1. a Ge dangling bond (backed by three Ge) near the interface of GeO2 on Ge(001), 1.5 Å into the Ge from interface 2: HISS (remark: one site in one model; the same calculation in HSE06 failed its lab check on Si and SiC) Fermi energy relative to the Ge VBM at which charge states 0 and -1 are equally stable 0.27 eV
2. amorphous HfO2 with 6.7 OH per nm², surface Hf atom (bonded to 6 O, and to F of the adsorbate; 3.2 Å below the adsorbate-free surface's top heavy atom; one of 2 alike) beside intact adsorbed HfF4, coverage 0.84 per nm²: PBEsol ΔSCF on r2SCAN+rVV10 geometries (remark: its lab check passed, but had no case like this; one small patch, and a learned potential made the glass; its calibration, in a metal, may not carry over; less sure for a transition metal in a compound) Hf 4f7/2 core-level binding energy (CLBE, from the surface's pre-adsorption vacuum level, aligned to one measured peak) 20.62 eV
3. gaseous BCl2(NH3), name: amminedichloroboron: CCSD(T)//ωB97X-D3(BJ) (remark: not checked against measurements) vertical ionization potential 6.81 eV, adiabatic ionization potential 5.57 eV, vertical electron affinity 0.29 eV, adiabatic EA (anion relaxes to weakly associated fragments) 0.59 eV, vertical detachment energy of the anion (weakly bound fragments) 2.45 eV
4. isolated Hf atom on defective free-standing ML 1T-ZrS2 (one V_S, upper S sublayer): r2SCAN+rVV10 (remark: this method missed its lab check; may not be converged) saddle-point energy for passing through, measured from the free-atom limit -3.83 eV, formation energy of the pass-through transition state, referenced to bulk Hf 2.86 eV, energy at the top of the pass-through path measured from the adatom state on the pristine monolayer 1.69 eV
5. pristine tungsten (110) substrate, surface W atom (bonded to 10 W, and to O of the adsorbate; 0.1 Å above the adsorbate-free surface's top heavy atom; one of 3 alike) beside intact adsorbed acetic acid, coverage 0.88 per nm²: r2SCAN ΔSCF on r2SCAN+rVV10 geometries (remark: its lab check passed, but had no case like this; at best metastable, as a reacted form is lower) W 4f7/2 core-level binding energy relative to EF (calibrated against one experimental peak) 31.39 eV, W 4f7/2 chemical shift referenced to the substrate's own W 4f7/2 line 0.00 eV, initial-state term of ΔEB(W 4f7/2) relative to the substrate line 0.17 eV, final-state (screening) contribution to the W 4f7/2 binding energy shift from the substrate line -0.17 eV
6. antipolar orthorhombic (Pbca) Hf0.5Zr0.5O2 doped with 37.5 cat.% Ti, stress-free, one quasi-random Ti12Hf10Zr10O64 cell: r2SCAN (remark: not checked against measurements) calculated electronic band gap (counting any defect levels) 2.89 eV
7. MgO (magnesia), F interstitial, in the lowest form on its migration path: DD-r2SCAN (remark: not checked against measurements) V_rel (q = +1, EF = VBM) 14.4 Å3, relaxation volume (charge state +1, electron reservoir at the CBM) 24.8 Å3
8. zinc-blende GaAs in F-43m, Cu on Ga's site, with the pure elements as reservoirs: HSE06 (remark: not checked against measurements) defect formation energy at mid-gap 1.69 eV, lowest-formation-energy charge state at midgap -2 e, charge-state 0 formation energy (EF at the VB maximum) 2.23 eV, charge-state -1 formation energy (EF at the VB maximum) 2.43 eV, charge-state -2 formation energy (EF at the VB maximum) 3.05 eV
9. a-In–Ga–Zn–O with cation ratio In:Ga:Zn = 2:3:1, In atom (bonded to 5 O at 2.05 to 2.36 Å), defect-free, quenched sample 1: r2SCAN (remark: such values missed their lab check, which had only other elements; a learned potential made the glass) ¹¹⁵In quadrupole coupling C_Q (eQV_zz/h) -258 MHz, asymmetry ηQ of the quadrupole coupling tensor 0.72
10. [Ir(H2O)6]^3+ + NO3^- <=> [Ir(NO3)(H2O)5]^2+ + H2O (aqueous), ligand, in any protonation state: nitrate: PBE0-D3(BJ)/SMD//B3LYP-D4 with no outer waters (remark: the same calculation in ωB97M-V/SMD missed its lab check; the method's mean absolute error on like measurements is 8.8 log units) log₁₀ K_bind (25 °C) 5.7
11. tBuNH2 adsorbed on α-cristobalite SiO2(101) with 2.4 OSiMe3 and 2.4 OH per nm², coverage 0.61 per nm², intact: RPBE-D3//r2SCAN+rVV10 (remark: not checked against measurements; distant slab atoms move, so it may depend on the cell's size; one of several forms of this termination) E_slab+ads − E_slab − E_ads,free -0.57 eV
12. Os2Al3 in I4/mmm, aluminum-on-osmium-site plus osmium monovacancy pair: r2SCAN (remark: this method missed its lab check on diffusion in compounds; a lower path may exist; uses lower magnetic states in which it wasn't relaxed) activation energy for migration along [001] 2.99 eV, c-axis diffusion activation energy Q, E_f + Em, stoichiometric composition at 300 °C 5.87 eV
13. Ca-substituted polar orthorhombic Hf0.5Zr0.5O2 with Ca on 3.12% of cation sites and 1.56% of the O sites vacant to compensate it, (111) film at +3% biaxial strain, one quasi-random Zr16Hf15CaO63 cell, uniform polarization reversal with the polar and spacer layers swapping roles: r2SCAN+rVV10 mean anion shift relative to the cation sublattice 0.459 angstrom, effective charge per anion over the polarisation reversal path -1.95 e
14. pristine rhodium (111) substrate, surface Rh atom (bonded to 9 Rh, and to C of the adsorbate; 0.1 Å above the adsorbate-free surface's top heavy atom) beside intact adsorbed hexafluoroacetylacetone (enol), coverage 1.01 per nm²: r2SCAN+rVV10 min. Rh-Rh bond distance 2.66 angstrom, longest Rh–Rh bond length 2.77 angstrom, distance from surface Rh to the bonded C atom of the adsorbate 2.12 angstrom
15. Hf_W–V_S complex in free-standing monolayer 2H-WS2: r2SCAN+rVV10 (remark: not checked against measurements) formation energy when neutral (from hcp Hf, bcc W and α-S) 2.38 eV
16. gaseous GeH2F2, name: difluorogermane: ωB97M-V without VV10//ωB97X-D3(BJ) electric dipole moment 2.75 D
17. C2* → 2 C* on the Al/Sc-terminated Al3Sc(111) surface: harmonic transition-state theory on optB88-vdW//rev-vdW-DF2 (remark: the same calculation in rev-vdW-DF2 missed its lab check on barriers; the surface itself rearranges) log10 of the forward rate coefficient in s⁻¹ at 200 °C -0.3, log10 of the forward rate coefficient in s⁻¹ at 300 °C 2.0, log10 of the forward rate coefficient in s⁻¹ at 400 °C 3.7
18. interstitial O in amorphous In2O3, charge -1, with O bonded to In at 2.14 Å, In at 2.15 Å, In at 2.20 Å, In at 2.24 Å: r2SCAN (remark: a learned potential made the glass) net charge on that O (Bader partitioning) -1.30 e
19. gas-phase reaction HfCl(OH)3 → HfCl(OH)2 + OH: a collision-limit estimate on PBE0-D3(BJ) (remark: not checked against measurements) upper limit of log10 k∞ (k∞ in s⁻¹) at 200 °C -40.6, upper limit of log10 k∞ (k∞ in s⁻¹) at 300 °C -30.6, upper limit of log10 k∞ (k∞ in s⁻¹) at 400 °C -23.5
20. gas-phase ligand exchange Cu(acac)2 + SiH3N(CH3)2 → Cu(N(CH3)2)(acac) + SiH3OC(CH3)(CHC(CH3)(O)), acac: acetylacetonate: transition-state theory with Eckart tunneling on ωB97M-V//ωB97X-D3(BJ) (remark: not checked against measurements) log10 of the ratio of reaction rate to collision rate at 100 °C in the high-pressure limit -16.2, log10 of the ratio of reaction rate to collision rate at 200 °C in the high-pressure limit -14.2, log10 of the ratio of reaction rate to collision rate at 300 °C in the high-pressure limit -12.8, log10 of the ratio of reaction rate to collision rate at 400 °C in the high-pressure limit -11.9
21. Al2La in Fd-3m, Al on La's site paired with one La vacancy: PBEsol (remark: the same calculation in r2SCAN missed its lab check on diffusion in compounds) activation barrier for hopping 1.26 eV, Ea of diffusion including the defect formation energy, stoichiometric compound at 300 °C 4.23 eV
22. aqueous [VO2(C2H4NO2)(OH)]⁻, distorted trigonal bipyramidal, singlet, ligand bound by 1 amine N and 1 carboxyl O; ligand, in any protonation state: glycinate: B3LYP-D4/C-PCM with no outer waters highest harmonic vibrational frequency 3785 1/cm
23. gas-phase dissociative electron attachment e⁻ + TaCl(OEt) → Ta(OEt) + Cl⁻: ωB97M-V//ωB97X-D3(BJ) (remark: not checked against measurements; a ground state's spin is unsure; spin-contaminated) reaction threshold energy from thermochemistry at 0 K 1.84 eV
24. Ta3B4 in Immm, r2SCAN structure, axes a < b < c: HSE06 + Boltzmann transport with a constant mean free path (remark: the same calculation in r2SCAN missed its lab check; a component's sign depends on the scattering that is assumed) ordinary low-field Hall coefficient RH for B ∥ a at 295 K (negative for electrons) -2.10 ×10⁻¹⁰ m³/C, 295 K ordinary Hall coeff. (low field, B along b, − for electrons, + for holes) 0.277 ×10⁻¹⁰ m³/C, low-field ordinary Hall coeff. (295 K, B ∥ c, n-type negative) -1.57 ×10⁻¹⁰ m³/C, ordinary Hall coefficient R0 in the weak-field limit at 295 K, averaged over directions (negative for electron-like carriers) -1.13 ×10⁻¹⁰ m³/C
25. the gas-phase dissociative ionization e⁻ + PhNO2 → Ph + NO2⁺ + 2 e⁻, parent molecule: nitrobenzene: CCSD(T)//ωB97X-D3(BJ) reaction threshold energy from thermochemistry at 0 K 12.68 eV
26. gaseous WO2Cl2, 10 Pa in 100 Pa of N2: unimolecular rate theory on CCSD(T)//PBE0-D3(BJ) (remark: the same calculation in ωB97M-V missed its lab check on main-group rates) log10 of the upper-bound overall first-order rate of one-step unimolecular decomposition in s⁻¹ at 100 °C -44.2, log10 of the upper-bound overall first-order rate of one-step unimolecular decomposition in s⁻¹ at 200 °C -31.6, log10 of the upper-bound overall first-order rate of one-step unimolecular decomposition in s⁻¹ at 300 °C -23.5, log10 of the upper-bound overall first-order rate of one-step unimolecular decomposition in s⁻¹ at 400 °C -17.9
27. substitutional W impurity at a lattice site 5.2 Å beneath the (111) surface of Mo: rev-vdW-DF2 (remark: this method missed its lab check on pure metals) formation energy of substitutional W on the Mo site (referenced to the elemental solids) 0.02 eV
28. interstitial H in a-InGaZnO4 at a reduced density of 5.24 g/cm³, charge +1, as a hydroxyl whose O is bonded to Ga at 1.89 Å, Zn at 2.02 Å, with the next O 2.14 Å from H: r2SCAN (remark: a learned potential made the glass; this method's wavenumbers just missed their lab check) ν_O-H (harmonic) 3598 1/cm, oxygen–hydrogen bond length 0.973 angstrom, q_Bader(H) 0.59 e
29. SiCl2I(ads) → SiClI(ads) + Cl(ads) on tetragonal MoSi2(110) (Mo/Si termination): rev-vdW-DF2 (remark: this method missed its lab check) forward activation barrier from the adsorbed reactant 0.08 eV
30. ZnO (zinc(II) oxide), substitutional Mn on the Zn site, net spin 3 μB at charge +2 and 4 μB at charge +1: HISS (remark: such barriers missed their lab check, and real ones can be far lower) classical barrier to hole trapping by the defect in charge state +1, from configuration-coordinate curves 0.20 eV
31. the reaction Zn(Me-amd)* → Zn* + Me-amd* on Ni(111), Me-amd: N,N'-dimethylacetamidinate: optB88-vdW//rev-vdW-DF2 (remark: the same calculation in rev-vdW-DF2 missed its lab check) forward activation barrier from the adsorbed reactant 0.23 eV
32. (31-42) twin boundary of hexagonal close-packed Ru: PBEsol (remark: not checked against measurements) work of separation (W_sep) 5.23 J m⁻²